Simulation summary

Within r2SCAN+rVV10, Sn4TeSe3 in Pm is found to have an elastic constant (C46) of 19.0 GPa.